DFT results

MACE-MPA-0 (machine-learned potential) run on intermetallic Ti2WCo (P4/mmm), V_{W}^{0}, 32-atom cell, chemical potentials of the pure elements finished: E_f = 1.73 eV
mBEEF run on ZnPS3, free-standing 2D crystal finished: IP = 7.02 eV
OFR2 run on intermetallic CdIn4Sn4 (Cm) finished: atomic volume = 25.6 Å3/atom
r2SCAN run on Ta3CSe3 (R-3), free-standing 2D crystal, 2-layer stack finished: calculated band gap Eg = 0.00 eV
HSE03 run on La8SiSb5 (I-4) finished: near-Fermi-level density of states (DOS, window half-width ≈ 0.4 eV) = 0.813 states/eV per atom
HSE12+SOC run on magnesium zirconium antimonide (MgZrSb) (P4/nmm), (100) facet, d_slab = 10.8 Å finished: near-Fermi-level density of states (DOS, window half-width ≈ 0.2 eV) = 0.295 states/eV per atom
PBEsol run on HgGe2S2 (R-3m) finished: atomic volume = 22.9 Å3/atom
LDA run on magnesium zirconium nitride (MgZrN2) (I41/amd), (101) facet, d_slab = 8.0 Å finished: calculated smallest valence-to-conduction band gap at the same k-point = 1.567 eV
r2SCAN+D4 run on CaMgGa3 (I-4m2), (100) surface, 6.3 Å film (remark: doubtful: the cells may differ in a second way, such as a distortion that only some of them made, so their differences needn't come from the stated change) finished: work function Φ = 3.99 eV
PBEsol+SOC run on gallium aluminum phosphide (GaAl5P6) (R3), Ni_{Al} (site 2 of 3), substituted fraction x = 1/20 (remark: doubtful: the moment doesn't fit the electron count, so bands are partly filled on this k-mesh) finished: net μ_spin per cell = 2.6 μB, largest atomic spin magnetic moment = 1.047 μB, maximum absolute m_orb over all atomic sites = 0.088 μB
r2SCAN run on CdZn2Se3 (P3m1) finished: lattice parameter a = 4.107 angstrom, cell parameter along the c axis = 10.16 angstrom
vdW-DF-cx run on Ba, (0001) film, about 14 Å thick finished: work function Φ = 0.61 eV
HISS run on KNa2CrO4 (I-42m) finished: largest atomic spin magnetic moment = 0.853 μB
SOGGA run on TiCu3Zn4 (P4/mmm), neutral Zn vacancy, 32-atom cell, from the pure elements (remark: doubtful: it includes the strain energy of another functional's geometry) finished: E_f = 1.76 eV
SG4 run on palladium selenide (Pd16Se7) (I-43m), Pt_{Pd} (6-fold site), substituted fraction x = 1/32 finished: near-Fermi-level density of states (DOS, window half-width ≈ 0.4 eV) = 0.615 states/eV per atom
PBEsol run on Fe3GaAl2 (P4/mmm), (101) surface, 10.8 Å film finished: net magnetization = 0.49 μB/atom
HSE06 run on intermetallic BaPt2Zn4, film with its surfaces parallel to the (100) planes, with a thickness of about 8 Å, orientation given in the ordered crystal's own axes finished: near-Fermi-level density of states (DOS, window half-width ≈ 0.2 eV) = 0.318 states/eV per atom
r2SCAN run on PtCo2CuRuAl5 (Cm) finished: mean interatomic distance between copper and its 12 nearest neighbouring atoms = 2.610 angstrom, mean interatomic distance between ruthenium and its 12 nearest neighbouring atoms = 2.624 angstrom
PBEsol run on Co4CuGa5 (P4/mmm), (110) surface, 4.0 Å film finished: net magnetization = 0.33 μB/atom
LDA run on barium gallium oxide (BaGa4O7) (C2/c), V_{Ga}^{0} (site 2 of 2), cell size N_atoms = 24 (remark: doubtful) finished: calculated largest energy gap near the Fermi level = 2.305 eV
PBEsol+DMFT run on intermetallic RhAg7 (Fm-3m), Zn_{Ag} (next to 12 Ag), doped with 14.3% zinc finished: largest paramagnetic-state d-shell local moment at long times = 0.131 μB, maximum short-time (τ = 0) d-shell moment = 1.122 μB
HSE06 run on BiAlO3, (001) film, about 10 Å thick (on the ordered crystal's own axes), with Ga for the outermost Bi finished: calculated band gap Eg = 2.87 eV
HSE06 run on intermetallic Ta2Nb7 (C2/m), W_{Nb} (site 1 of 4), substituted fraction x = 1/28 finished: near-Fermi-level density of states (DOS, window half-width ≈ 0.4 eV) = 1.107 states/eV per atom
N12 run on Fe6BSi2 (P31m), neutral Si-on-Fe antisite (14-fold site), 27-atom cell, from the pure elements (remark: doubtful: it includes the strain energy of another functional's geometry) finished: E_f = 0.10 eV